Relaxed structures from a DFT study of these cases:
- interstitial O in PdAl (P213)
- interstitial O next to a vacancy of Al in PdAl (P213)
- off-center O on Pd's site in PdAl (P213)
- O at a vacancy of Pd near Pd on Al's site in PdAl (P213)

They can include metastable forms and reference structures, such as a clean host or a free molecule. Learned potentials proposed many of the starting structures, and made any amorphous part.

A periodic cell (Al108OPd108), relaxed in r2SCAN:
217
Lattice="14.5972 0 0 0 14.5972 0 0 0 14.5972" pbc="T T T"
Pd 0.78 0.732 0.61
Pd 5.594 0.719 0.715
Pd 10.462 0.715 0.743
Al 1.685 3.196 0.741
Pd 0.731 5.606 0.704
Pd 5.585 5.586 0.721
Pd 10.444 5.591 0.718
Al 11.403 8.052 0.747
Pd 0.736 10.43 0.703
Pd 5.589 10.443 0.714
Pd 10.447 10.448 0.713
Al 1.685 12.912 0.748
Al 6.543 12.918 0.746
Al 11.402 12.905 0.748
Al 6.539 3.189 0.757
Al 11.416 3.192 0.771
Al 1.686 8.054 0.754
Al 6.541 8.051 0.755
Al 12.913 0.704 1.572
Al 3.205 0.747 1.657
Al 8.054 0.756 1.683
Pd 4.144 3.153 1.713
Pd 9.005 3.157 1.715
Pd 13.876 3.224 1.666
Al 3.184 5.615 1.674
Al 8.052 5.625 1.68
Al 12.91 5.645 1.678
Pd 4.147 8.012 1.712
Pd 9.008 8.021 1.712
Pd 13.881 8.018 1.709
Al 12.912 10.446 1.654
Al 3.197 10.481 1.676
Al 8.048 10.479 1.672
Pd 13.865 12.775 1.653
Pd 4.167 12.868 1.697
Pd 8.991 12.869 1.702
O 13.974 0.623 3.056
Al 0.861 1.685 3.137
Pd 1.69 4.135 3.148
Pd 11.421 4.181 3.14
Pd 6.579 13.873 3.149
Al 5.622 1.677 3.187
Al 10.457 1.676 3.204
Pd 6.573 4.148 3.152
Al 0.749 6.543 3.189
Al 5.615 6.539 3.19
Al 10.475 6.55 3.192
Pd 1.718 9.003 3.152
Pd 6.579 9.006 3.153
Pd 11.441 9.001 3.15
Al 0.776 11.392 3.179
Al 5.627 11.398 3.189
Al 10.474 11.38 3.18
Pd 1.822 13.817 3.165
Pd 11.373 13.831 3.154
Al 4.1 4.104 4.109
Al 8.96 4.123 4.116
Al 13.827 4.141 4.109
Pd 3.142 6.57 4.143
Pd 8.008 6.584 4.148
Al 4.116 8.96 4.11
Al 8.973 8.973 4.115
Al 13.843 8.975 4.11
Pd 8.02 11.442 4.144
Pd 12.873 11.432 4.132
Al 13.893 13.736 4.118
Al 4.151 13.819 4.118
Al 8.953 13.842 4.12
Pd 3.165 1.699 4.157
Pd 8.009 1.721 4.153
Pd 12.877 6.588 4.154
Pd 3.173 11.416 4.157
Pd 12.706 1.891 4.324
Pd 5.597 0.717 5.589
Pd 10.416 0.707 5.609
Al 1.662 3.182 5.625
Al 6.53 3.195 5.622
Pd 0.718 5.592 5.59
Pd 5.574 5.587 5.583
Pd 10.432 5.613 5.594
Al 1.675 8.058 5.622
Al 6.538 8.053 5.627
Al 11.408 8.067 5.628
Pd 5.588 10.444 5.59
Pd 0.72 10.453 5.586
Pd 10.453 10.456 5.584
Al 1.692 12.913 5.629
Al 6.545 12.911 5.627
Al 11.405 12.935 5.614
Pd 0.766 0.721 5.657
Al 11.342 3.255 5.688
Al 3.184 5.619 6.542
Al 8.039 5.635 6.549
Al 8.057 10.488 6.545
Al 12.921 10.497 6.537
Al 3.217 0.747 6.556
Al 8.047 0.76 6.555
Al 12.921 0.771 6.573
Pd 4.141 3.151 6.577
Pd 8.984 3.162 6.598
Pd 13.891 3.177 6.614
Al 12.914 5.637 6.555
Pd 4.142 8.015 6.579
Pd 9.009 8.023 6.583
Pd 13.878 8.025 6.581
Al 3.193 10.479 6.551
Pd 4.149 12.878 6.583
Pd 9.006 12.883 6.586
Pd 13.882 12.907 6.568
Pd 6.574 4.15 8.021
Pd 1.715 4.153 8.024
Pd 11.436 4.166 8.046
Pd 1.712 9.012 8.019
Pd 6.581 9.011 8.019
Pd 11.447 9.023 8.019
Al 0.759 11.413 8.048
Pd 1.729 13.866 8.039
Pd 6.577 13.876 8.022
Pd 11.44 13.879 8.025
Al 0.755 1.687 8.078
Al 5.624 1.682 8.057
Al 10.475 1.683 8.07
Al 0.753 6.545 8.057
Al 5.618 6.545 8.056
Al 10.481 6.558 8.068
Al 5.626 11.403 8.056
Al 10.488 11.413 8.052
Pd 3.155 1.711 9.01
Pd 8.013 1.716 9.022
Pd 12.876 1.72 9.021
Al 4.109 4.112 8.973
Al 8.962 4.116 8.991
Al 13.838 4.123 8.983
Pd 3.15 6.58 9.011
Pd 8.012 6.585 9.018
Pd 12.882 6.589 9.017
Al 4.112 8.971 8.975
Al 8.974 8.979 8.977
Al 13.84 8.982 8.971
Pd 3.159 11.442 9.013
Pd 8.02 11.447 9.013
Pd 12.887 11.455 9.003
Al 4.119 13.837 8.982
Al 8.973 13.844 8.978
Al 13.841 13.848 8.976
Pd 5.586 5.586 10.449
Pd 0.721 10.45 10.445
Pd 5.584 10.45 10.449
Pd 10.451 10.455 10.448
Pd 0.724 0.716 10.451
Pd 5.591 0.72 10.451
Pd 10.449 0.719 10.458
Al 1.686 3.194 10.485
Al 6.544 3.194 10.492
Al 11.402 3.19 10.5
Pd 0.721 5.589 10.454
Pd 10.447 5.588 10.456
Al 1.678 8.056 10.484
Al 6.541 8.057 10.489
Al 11.403 8.059 10.486
Al 1.679 12.911 10.487
Al 6.546 12.919 10.489
Al 11.408 12.922 10.491
Al 3.199 0.756 11.403
Al 8.059 0.757 11.415
Al 12.92 0.754 11.408
Pd 4.153 3.157 11.442
Pd 13.88 3.156 11.433
Al 3.194 5.624 11.404
Al 8.053 5.623 11.412
Al 12.916 5.624 11.406
Pd 4.147 8.016 11.446
Pd 9.011 8.016 11.444
Pd 13.877 8.018 11.439
Al 3.193 10.484 11.405
Al 8.055 10.486 11.404
Al 12.92 10.481 11.393
Pd 4.154 12.878 11.441
Pd 9.012 12.885 11.445
Pd 13.878 12.88 11.436
Pd 9.011 3.15 11.456
Al 0.778 1.685 12.879
Al 5.637 1.677 12.914
Al 10.493 1.676 12.93
Pd 6.582 4.146 12.888
Pd 11.446 4.144 12.889
Pd 1.72 4.15 12.881
Al 0.76 6.549 12.911
Al 5.626 6.542 12.918
Al 10.485 6.54 12.921
Pd 1.719 9.008 12.876
Pd 6.581 9.013 12.883
Pd 11.44 9.009 12.877
Al 0.757 11.4 12.913
Al 5.625 11.405 12.917
Al 10.48 11.405 12.912
Pd 1.73 13.862 12.863
Pd 6.585 13.876 12.883
Pd 11.444 13.877 12.886
Al 4.118 4.118 13.837
Al 8.978 4.11 13.846
Al 13.85 4.123 13.813
Al 4.113 8.972 13.837
Al 8.974 8.971 13.836
Al 13.841 8.97 13.831
Pd 12.873 11.424 13.849
Al 4.117 13.84 13.833
Al 8.982 13.838 13.846
Al 13.851 13.822 13.825
Pd 3.181 1.724 13.857
Pd 8.027 1.71 13.888
Pd 12.898 1.724 13.865
Pd 3.155 6.58 13.871
Pd 8.017 6.578 13.88
Pd 12.886 6.577 13.875
Pd 3.159 11.439 13.872
Pd 8.017 11.438 13.875

A periodic cell (Al107OPd108), relaxed in r2SCAN:
216
Lattice="14.5972 0 0 0 14.5972 0 0 0 14.5972" pbc="T T T"
Pd 0.722 0.722 0.719
Pd 5.582 0.75 0.747
Pd 10.459 0.718 0.716
Al 6.547 3.207 0.745
Al 11.407 3.194 0.745
Pd 0.721 5.588 0.722
Pd 5.577 5.606 0.71
Pd 10.46 5.591 0.71
Al 6.546 8.066 0.75
Pd 0.725 10.454 0.722
Pd 5.585 10.458 0.719
Pd 10.454 10.453 0.718
Al 1.673 3.198 0.779
Al 1.68 8.053 0.756
Al 11.417 8.062 0.751
Al 1.678 12.924 0.752
Al 6.543 12.932 0.765
Al 11.407 12.92 0.755
Al 12.925 0.75 1.676
Al 3.189 0.776 1.675
Al 8.066 0.765 1.686
Pd 9.032 3.145 1.7
Pd 13.864 3.149 1.707
Pd 4.128 3.192 1.656
Al 3.198 5.611 1.714
Al 12.926 5.627 1.674
Al 8.078 5.653 1.651
Pd 4.143 8.023 1.714
Pd 9.022 8.03 1.708
Pd 13.886 8.018 1.716
Al 3.192 10.494 1.678
Al 8.057 10.495 1.672
Al 12.926 10.487 1.675
Pd 4.145 12.895 1.716
Pd 9.011 12.889 1.717
Pd 13.88 12.883 1.711
Pd 11.449 4.15 3.148
Pd 6.686 4.254 3.069
Pd 1.714 9.013 3.149
Pd 6.581 9.018 3.144
Pd 1.714 13.875 3.148
Al 0.755 1.683 3.189
Al 5.643 1.676 3.195
Al 10.511 1.68 3.182
Pd 1.701 4.14 3.18
Al 0.779 6.538 3.191
Al 10.499 6.549 3.184
Al 5.612 6.55 3.203
Pd 11.453 9.015 3.151
Al 0.755 11.407 3.192
Al 5.622 11.41 3.188
Al 10.491 11.407 3.186
Pd 6.581 13.883 3.166
Pd 11.448 13.876 3.155
Pd 3.108 1.702 4.149
Pd 12.898 1.712 4.149
Al 8.989 4.112 4.101
Al 13.845 4.11 4.11
Pd 8.034 6.603 4.148
Pd 12.891 6.577 4.144
Al 4.111 8.966 4.109
Al 8.982 8.978 4.105
Al 13.846 8.972 4.109
Pd 3.151 11.44 4.148
Pd 8.023 11.435 4.145
Pd 12.888 11.444 4.146
Al 4.106 13.835 4.11
Al 8.982 13.824 4.117
Al 13.847 13.839 4.11
Pd 8.061 1.696 4.156
Pd 3.176 6.582 4.162
O 5.174 3.043 4.297
Pd 5.615 0.61 5.637
Pd 0.725 0.722 5.592
Pd 10.464 0.712 5.59
Al 1.676 3.213 5.617
Al 6.486 3.181 5.584
Al 11.406 3.188 5.616
Pd 0.72 5.593 5.587
Pd 5.585 5.63 5.6
Pd 10.455 5.586 5.583
Al 1.68 8.049 5.617
Al 6.54 8.059 5.611
Al 11.41 8.052 5.621
Pd 0.719 10.445 5.588
Pd 5.582 10.447 5.585
Pd 10.453 10.449 5.585
Al 1.669 12.908 5.627
Al 6.554 12.874 5.641
Al 11.414 12.915 5.624
Al 12.926 0.758 6.547
Al 3.189 5.623 6.523
Al 8.043 5.613 6.519
Al 12.921 5.623 6.544
Al 3.184 10.487 6.544
Al 8.057 10.48 6.548
Al 12.919 10.484 6.543
Al 3.189 0.745 6.553
Al 8.066 0.749 6.554
Pd 8.996 3.142 6.557
Pd 13.875 3.153 6.581
Pd 4.137 8.03 6.583
Pd 9.008 8.014 6.574
Pd 13.877 8.019 6.579
Pd 4.136 12.871 6.59
Pd 9.015 12.879 6.584
Pd 13.876 12.881 6.584
Pd 4.106 3.167 6.661
Pd 6.564 4.133 7.988
Pd 11.438 4.144 8.013
Pd 1.701 4.154 8.025
Al 10.482 6.541 8.05
Pd 1.712 9.012 8.021
Pd 6.571 8.997 8.011
Pd 11.442 9.009 8.016
Pd 1.708 13.877 8.023
Pd 6.592 13.857 8.043
Pd 11.447 13.877 8.014
Al 0.746 1.681 8.063
Al 5.626 1.663 8.052
Al 10.482 1.678 8.051
Al 0.749 6.548 8.06
Al 5.607 6.53 8.054
Al 0.753 11.405 8.059
Al 5.623 11.399 8.06
Al 10.488 11.404 8.059
Pd 3.144 1.702 9.019
Pd 8.019 1.713 9.01
Pd 12.878 1.711 9.013
Al 4.097 4.117 8.989
Al 8.963 4.108 8.961
Al 13.834 4.109 8.977
Pd 3.144 6.58 9.011
Pd 8.006 6.57 8.999
Pd 12.881 6.58 9.011
Al 4.108 8.973 8.979
Al 8.972 8.967 8.973
Al 13.838 8.974 8.977
Pd 3.149 11.441 9.018
Pd 8.02 11.437 9.015
Pd 12.881 11.443 9.012
Al 4.111 13.833 8.983
Al 8.984 13.834 8.983
Al 13.837 13.838 8.983
Pd 10.45 0.72 10.45
Pd 10.445 5.583 10.441
Pd 0.717 0.72 10.458
Pd 5.585 0.719 10.454
Al 1.672 3.192 10.493
Al 6.541 3.191 10.479
Al 11.404 3.191 10.482
Pd 0.716 5.587 10.457
Pd 5.582 5.585 10.452
Al 1.673 8.056 10.49
Al 6.543 8.052 10.487
Al 11.406 8.053 10.485
Pd 5.585 10.449 10.453
Pd 10.449 10.447 10.451
Pd 0.718 10.451 10.453
Al 1.672 12.918 10.49
Al 6.542 12.914 10.501
Al 11.406 12.92 10.486
Al 3.191 0.751 11.405
Al 8.054 0.758 11.408
Al 12.917 0.756 11.408
Pd 4.144 3.153 11.441
Pd 9.011 3.153 11.439
Pd 13.874 3.154 11.446
Al 3.183 5.626 11.411
Al 8.054 5.623 11.399
Al 12.915 5.625 11.404
Pd 4.144 8.021 11.443
Pd 9.01 8.018 11.441
Pd 13.875 8.02 11.447
Al 3.19 10.488 11.412
Al 8.057 10.489 11.411
Al 12.919 10.489 11.407
Pd 9.013 12.885 11.447
Pd 13.876 12.882 11.447
Pd 4.144 12.887 11.453
Al 0.749 1.682 12.924
Al 5.624 1.682 12.922
Al 10.486 1.677 12.917
Pd 1.715 4.146 12.897
Pd 11.447 4.147 12.878
Pd 6.579 4.151 12.879
Al 0.758 6.546 12.924
Al 10.491 6.545 12.91
Al 5.621 6.552 12.918
Pd 1.714 9.013 12.885
Pd 6.58 9.018 12.881
Pd 11.447 9.015 12.879
Al 0.755 11.407 12.923
Al 5.623 11.412 12.923
Al 10.487 11.409 12.92
Pd 1.709 13.879 12.883
Pd 6.577 13.887 12.894
Pd 11.445 13.878 12.883
Al 4.11 4.124 13.834
Al 8.982 4.114 13.831
Al 13.84 4.112 13.844
Al 4.111 8.976 13.841
Al 8.978 8.984 13.834
Al 13.844 8.977 13.843
Al 8.978 13.845 13.842
Al 13.839 13.839 13.841
Pd 3.143 1.712 13.86
Pd 8.02 1.715 13.878
Pd 12.883 1.711 13.876
Pd 3.152 6.582 13.883
Pd 8.021 6.588 13.866
Pd 12.883 6.583 13.873
Pd 3.154 11.449 13.879
Pd 12.883 11.443 13.878
Pd 8.016 11.455 13.878
Al 4.11 13.852 13.852

A periodic cell (Al108OPd107), relaxed in r2SCAN:
216
Lattice="14.5972 0 0 0 14.5972 0 0 0 14.5972" pbc="T T T"
Pd 5.563 0.736 0.712
Pd 10.43 0.719 0.711
Al 11.388 3.186 0.743
Pd 0.712 5.563 0.736
Pd 5.589 5.598 0.717
Pd 10.447 5.587 0.72
Pd 0.711 10.43 0.719
Pd 5.567 10.468 0.723
Pd 10.449 10.454 0.714
Al 1.619 12.911 0.745
Al 11.404 12.924 0.749
Al 1.684 3.151 0.797
Al 6.548 3.198 0.751
Al 1.671 8.039 0.759
Al 6.54 8.068 0.756
Al 11.403 8.06 0.75
Al 6.517 12.934 0.754
O 1.448 1.448 1.448
Al 12.911 0.745 1.619
Al 3.151 0.797 1.684
Al 8.039 0.759 1.671
Pd 4.17 3.175 1.711
Pd 9.005 3.156 1.712
Pd 13.779 3.228 1.725
Al 3.189 5.622 1.682
Al 8.052 5.629 1.675
Al 12.895 5.661 1.685
Pd 4.143 8.022 1.712
Pd 9.008 8.026 1.71
Pd 13.875 8.023 1.718
Al 3.177 10.489 1.679
Al 8.046 10.496 1.671
Al 12.912 10.485 1.674
Pd 4.08 12.919 1.703
Pd 9.004 12.887 1.708
Pd 13.876 12.897 1.709
Pd 6.575 9.023 3.149
Pd 6.569 13.879 3.148
Pd 11.435 13.875 3.145
Al 0.797 1.684 3.151
Al 5.622 1.682 3.189
Al 10.489 1.679 3.177
Pd 1.711 4.17 3.175
Pd 6.583 4.155 3.155
Pd 11.411 4.167 3.171
Al 0.751 6.548 3.198
Al 5.621 6.547 3.187
Al 10.473 6.555 3.195
Pd 1.712 9.005 3.156
Pd 11.439 9.008 3.153
Al 0.743 11.388 3.186
Al 5.603 11.425 3.183
Al 10.483 11.406 3.181
Pd 1.725 13.779 3.228
Pd 8.022 1.712 4.143
Pd 12.919 1.703 4.08
Al 4.112 4.112 4.112
Al 8.963 4.112 4.117
Al 13.844 4.111 4.116
Pd 8.013 6.585 4.149
Al 4.117 8.963 4.112
Al 8.97 8.98 4.11
Al 13.836 8.972 4.116
Pd 8.015 11.449 4.139
Pd 12.875 11.439 4.138
Al 4.116 13.844 4.111
Al 8.969 13.845 4.103
Al 13.853 13.838 4.084
Pd 3.175 1.711 4.17
Pd 3.155 6.583 4.155
Pd 12.879 6.577 4.15
Pd 3.171 11.411 4.167
Pd 0.736 0.712 5.563
Pd 5.598 0.717 5.589
Pd 10.468 0.723 5.567
Al 1.682 3.189 5.622
Al 6.547 3.187 5.621
Al 11.425 3.183 5.603
Pd 0.717 5.589 5.598
Pd 5.587 5.587 5.587
Pd 10.449 5.588 5.587
Al 1.675 8.052 5.629
Al 6.543 8.057 5.624
Al 11.406 8.056 5.626
Pd 0.72 10.447 5.587
Pd 5.587 10.449 5.588
Pd 10.454 10.453 5.58
Al 6.548 12.917 5.621
Al 11.415 12.921 5.614
Al 1.685 12.895 5.661
Al 3.198 0.751 6.548
Al 8.068 0.756 6.54
Al 12.934 0.754 6.517
Al 3.187 5.621 6.547
Al 8.057 5.624 6.543
Al 12.917 5.621 6.548
Al 8.06 10.489 6.541
Al 12.919 10.487 6.542
Pd 9.023 3.149 6.575
Pd 13.879 3.148 6.569
Pd 4.155 3.155 6.583
Pd 4.149 8.013 6.585
Pd 9.015 8.015 6.578
Pd 13.875 8.015 6.587
Al 3.195 10.473 6.555
Pd 4.15 12.879 6.577
Pd 9.019 12.885 6.571
Pd 13.88 12.884 6.571
Al 0.759 1.671 8.039
Al 10.496 1.671 8.046
Pd 1.712 4.143 8.022
Pd 6.585 4.149 8.013
Pd 11.449 4.139 8.015
Pd 1.71 9.008 8.026
Pd 6.578 9.015 8.015
Pd 11.444 9.012 8.019
Pd 1.718 13.875 8.023
Pd 6.587 13.875 8.015
Pd 11.452 13.878 8.009
Al 5.629 1.675 8.052
Al 0.756 6.54 8.068
Al 5.624 6.543 8.057
Al 10.489 6.541 8.06
Al 0.75 11.403 8.06
Al 5.626 11.406 8.056
Al 10.488 11.408 8.055
Pd 3.156 1.712 9.005
Pd 8.026 1.71 9.008
Pd 12.887 1.708 9.004
Al 4.112 4.117 8.963
Al 8.98 4.11 8.97
Al 13.845 4.103 8.969
Pd 3.149 6.575 9.023
Pd 8.015 6.578 9.015
Pd 12.885 6.571 9.019
Al 4.11 8.97 8.98
Al 8.975 8.975 8.975
Al 13.836 8.971 8.983
Pd 3.153 11.439 9.008
Pd 8.019 11.444 9.012
Pd 12.883 11.443 9.013
Al 4.116 13.836 8.972
Al 8.983 13.836 8.971
Al 13.838 13.833 8.972
Pd 0.719 0.711 10.43
Pd 5.587 0.72 10.447
Pd 10.454 0.714 10.449
Pd 5.588 5.587 10.449
Al 1.679 3.177 10.489
Al 6.555 3.195 10.473
Al 11.406 3.181 10.483
Pd 0.723 5.567 10.468
Pd 10.453 5.58 10.454
Al 1.671 8.046 10.496
Al 6.541 8.06 10.489
Al 11.408 8.055 10.488
Pd 0.714 10.449 10.454
Pd 5.58 10.454 10.453
Pd 10.452 10.452 10.452
Al 1.674 12.912 10.485
Al 6.542 12.919 10.487
Al 11.416 12.921 10.495
Al 3.186 0.743 11.388
Al 12.924 0.749 11.404
Al 8.06 0.75 11.403
Pd 13.875 3.145 11.435
Pd 4.167 3.171 11.411
Pd 9.008 3.153 11.439
Al 3.183 5.603 11.425
Al 8.056 5.626 11.406
Al 12.921 5.614 11.415
Pd 4.139 8.015 11.449
Pd 9.012 8.019 11.444
Al 3.181 10.483 11.406
Al 8.055 10.488 11.408
Al 12.921 10.495 11.416
Pd 4.138 12.875 11.439
Pd 9.013 12.883 11.443
Pd 13.878 8.009 11.452
Pd 13.883 12.892 11.463
Al 0.745 1.619 12.911
Al 5.661 1.685 12.895
Al 10.485 1.674 12.912
Pd 1.703 4.08 12.919
Pd 11.439 4.138 12.875
Pd 6.577 4.15 12.879
Al 0.754 6.517 12.934
Al 5.621 6.548 12.917
Al 10.487 6.542 12.919
Pd 1.708 9.004 12.887
Pd 6.571 9.019 12.885
Pd 11.443 9.013 12.883
Al 0.749 11.404 12.924
Al 5.614 11.415 12.921
Al 10.495 11.416 12.921
Pd 1.709 13.876 12.897
Pd 6.571 13.88 12.884
Pd 11.463 13.883 12.892
Pd 3.228 1.725 13.779
Al 4.111 4.116 13.844
Al 8.972 4.116 13.836
Al 4.103 8.969 13.845
Al 8.971 8.983 13.836
Al 13.833 8.972 13.838
Al 8.972 13.838 13.833
Al 4.084 13.853 13.838
Pd 8.023 1.718 13.875
Pd 12.897 1.709 13.876
Al 13.838 4.084 13.853
Pd 3.148 6.569 13.879
Pd 8.015 6.587 13.875
Pd 12.884 6.571 13.88
Pd 3.145 11.435 13.875
Pd 8.009 11.452 13.878
Pd 12.892 11.463 13.883
Al 13.914 13.914 13.914

A periodic cell (Al107OPd108), relaxed in r2SCAN:
216
Lattice="14.5972 0 0 0 14.5972 0 0 0 14.5972" pbc="T T T"
Pd 0.715 0.715 0.715
Pd 5.582 0.716 0.725
Pd 10.446 0.718 0.718
Al 6.546 3.168 0.735
Al 11.416 3.188 0.746
Pd 0.725 5.582 0.716
Pd 5.591 5.57 0.709
Pd 10.463 5.589 0.708
Al 11.422 8.066 0.737
Pd 0.718 10.446 0.718
Pd 5.59 10.426 0.741
Pd 10.45 10.456 0.718
Al 1.674 3.189 0.758
Al 1.682 8.043 0.76
Al 6.545 8.031 0.768
Al 1.675 12.915 0.753
Al 6.536 12.911 0.772
Al 11.402 12.925 0.758
Al 8.077 5.631 1.645
Al 3.189 0.758 1.674
Al 8.043 0.76 1.682
Al 12.915 0.753 1.675
Pd 9.03 3.136 1.688
Pd 13.871 3.145 1.707
Pd 4.141 3.154 1.66
Al 3.208 5.58 1.735
Al 12.928 5.617 1.664
Pd 4.152 7.996 1.713
Pd 9.037 8.044 1.679
Pd 13.868 8.026 1.705
Al 3.191 10.477 1.682
Al 8.041 10.463 1.699
Al 12.916 10.495 1.674
Pd 4.146 12.873 1.718
Pd 8.997 12.883 1.721
Pd 13.873 12.887 1.711
Pd 6.695 4.134 3.088
Pd 11.442 4.148 3.146
Pd 1.688 9.03 3.136
Pd 11.436 9.019 3.147
Pd 1.707 13.871 3.145
Al 0.758 1.674 3.189
Al 5.58 1.735 3.208
Al 10.477 1.682 3.191
Pd 1.66 4.141 3.154
Al 5.562 6.388 3.234
Al 0.735 6.546 3.168
Al 10.533 6.551 3.159
Pd 6.552 8.918 3.194
Al 0.746 11.416 3.188
Al 5.62 11.382 3.202
Al 10.478 11.416 3.186
Pd 6.561 13.89 3.158
Pd 11.43 13.886 3.155
Pd 3.154 1.66 4.141
Pd 12.873 1.718 4.146
Al 8.984 4.115 4.102
Al 13.829 4.106 4.107
Pd 8.105 6.594 4.052
Pd 12.89 6.587 4.142
Pd 3.088 6.695 4.134
Al 4.102 8.984 4.115
Al 8.969 8.987 4.113
Al 13.829 8.992 4.105
Pd 3.146 11.442 4.148
Pd 8.007 11.436 4.148
Pd 12.873 11.458 4.143
Al 4.107 13.829 4.106
Al 8.957 13.844 4.114
Al 13.834 13.851 4.105
Pd 7.996 1.713 4.152
Pd 4.26 4.26 4.26
Pd 0.716 0.725 5.582
Pd 5.57 0.709 5.591
Pd 10.426 0.741 5.59
Al 1.735 3.208 5.58
Al 6.388 3.234 5.562
Al 11.382 3.202 5.62
Pd 0.709 5.591 5.57
Pd 10.435 5.605 5.581
Al 1.645 8.077 5.631
Al 11.412 8.069 5.616
Pd 5.581 10.435 5.605
Pd 0.708 10.463 5.589
Pd 10.451 10.468 5.583
Al 1.664 12.928 5.617
Al 6.536 12.912 5.624
Al 11.4 12.939 5.622
Al 6.559 8.021 5.668
O 6.31 6.31 6.31
Al 3.234 5.562 6.388
Al 3.168 0.735 6.546
Al 8.031 0.768 6.545
Al 12.911 0.772 6.536
Al 12.912 5.624 6.536
Al 12.911 10.5 6.542
Pd 8.918 3.194 6.552
Pd 13.89 3.158 6.561
Al 8.021 5.668 6.559
Pd 9.038 8.046 6.58
Pd 13.865 8.026 6.58
Pd 4.052 8.105 6.594
Al 3.159 10.533 6.551
Al 8.053 10.494 6.553
Pd 4.142 12.89 6.587
Pd 9.005 12.894 6.579
Pd 13.867 12.895 6.578
Pd 4.134 3.088 6.695
Al 0.76 1.682 8.043
Al 10.463 1.699 8.041
Pd 11.436 4.148 8.007
Pd 1.713 4.152 7.996
Al 0.768 6.545 8.031
Al 5.668 6.559 8.021
Pd 1.679 9.037 8.044
Pd 6.58 9.038 8.046
Pd 11.448 9.023 8.022
Pd 1.705 13.868 8.026
Pd 6.58 13.865 8.026
Pd 11.44 13.893 8.014
Al 5.631 1.645 8.077
Pd 6.594 4.052 8.105
Al 10.494 6.553 8.053
Al 0.737 11.422 8.066
Al 5.616 11.412 8.069
Al 10.485 11.416 8.054
Pd 3.194 6.552 8.918
Pd 3.136 1.688 9.03
Pd 8.044 1.679 9.037
Pd 12.883 1.721 8.997
Al 4.115 4.102 8.984
Al 8.987 4.113 8.969
Al 13.844 4.114 8.957
Pd 8.046 6.58 9.038
Pd 12.894 6.579 9.005
Al 4.113 8.969 8.987
Al 8.98 8.98 8.98
Al 13.828 8.978 8.985
Pd 3.147 11.436 9.019
Pd 8.022 11.448 9.023
Pd 12.878 11.45 9.015
Al 4.105 13.829 8.992
Al 8.985 13.828 8.978
Al 13.832 13.847 8.977
Pd 0.718 0.718 10.446
Pd 0.741 5.59 10.426
Pd 5.605 5.581 10.435
Pd 5.589 0.708 10.463
Pd 10.456 0.718 10.45
Al 1.682 3.191 10.477
Al 6.551 3.159 10.533
Al 11.416 3.186 10.478
Pd 10.468 5.583 10.451
Al 1.699 8.041 10.463
Al 6.553 8.053 10.494
Al 11.416 8.054 10.485
Pd 0.718 10.45 10.456
Pd 5.583 10.451 10.468
Pd 10.454 10.454 10.454
Al 1.674 12.916 10.495
Al 6.542 12.911 10.5
Al 11.409 12.923 10.489
Al 3.188 0.746 11.416
Al 8.066 0.737 11.422
Al 12.925 0.758 11.402
Pd 4.148 3.146 11.442
Pd 9.019 3.147 11.436
Pd 13.886 3.155 11.43
Al 3.202 5.62 11.382
Al 8.069 5.616 11.412
Al 12.939 5.622 11.4
Pd 4.148 8.007 11.436
Pd 9.023 8.022 11.448
Pd 13.893 8.014 11.44
Al 3.186 10.478 11.416
Al 8.054 10.485 11.416
Al 12.923 10.489 11.409
Pd 13.879 12.879 11.444
Pd 4.143 12.873 11.458
Pd 9.015 12.878 11.45
Al 0.753 1.675 12.915
Al 5.617 1.664 12.928
Al 10.495 1.674 12.916
Pd 1.718 4.146 12.873
Pd 6.587 4.142 12.89
Pd 11.458 4.143 12.873
Al 0.772 6.536 12.911
Al 5.624 6.536 12.912
Al 10.5 6.542 12.911
Pd 1.721 8.997 12.883
Pd 6.579 9.005 12.894
Pd 11.45 9.015 12.878
Al 0.758 11.402 12.925
Al 5.622 11.4 12.939
Al 10.489 11.409 12.923
Pd 1.711 13.873 12.887
Pd 6.578 13.867 12.895
Pd 11.444 13.879 12.879
Al 4.106 4.107 13.829
Al 8.992 4.105 13.829
Al 13.851 4.105 13.834
Al 4.114 8.957 13.844
Al 8.978 8.985 13.828
Al 13.847 8.977 13.832
Al 8.977 13.832 13.847
Al 13.837 13.837 13.837
Pd 3.145 1.707 13.871
Pd 8.026 1.705 13.868
Pd 12.887 1.711 13.873
Pd 3.158 6.561 13.89
Pd 8.026 6.58 13.865
Pd 12.895 6.578 13.867
Pd 3.155 11.43 13.886
Pd 8.014 11.44 13.893
Pd 12.879 11.444 13.879
Al 4.105 13.834 13.851
